compound, symmetry, theory, DOS near EF (about ±0.4 eV) [states/eV per atom]
cubic Hf3P4 (hafnium phosphide), "I-43d, no. 220", HSE, 0.112